Computed values

| compound | case | theory | remark | segregation energy of Ce from the film's middle, negative if favorable [eV per Ce] |
|---|---|---|---|---|
| isolated slab with 6 metal-atom layers built from bulk P21/c HfO2 in the (001) orientation | dopants in the surface cation layer: 1 Ce for Hf in a bare 2×1 cell of 53 Å² | r²SCAN+rVV10 | this method missed its lab check | -1.396 |
| substrate-free ZrO2 film 6 cation layers thick, cut parallel to the (101) plane of the tetragonal P42/nmc crystal | a × b × c = 3.6 × 3.6 × 5.2 Å for indexing, unterminated, 1 Ce_Zr in a 45 Å² surface cell, dopants in the sub-surface cation layer | LDA on r²SCAN+rVV10 geometries | the same calculation in r2SCAN+rVV10 missed its lab check | -0.027 |